Computed values

compound; case; theory; Te-N distance (center to ligand) [Å]; N-Te-N angle [degrees]
gaseous Te(NHMe)2⁻; doublet, anion of: bis(methylamido)tellurium; ωB97X-D3(BJ); 2.211; 153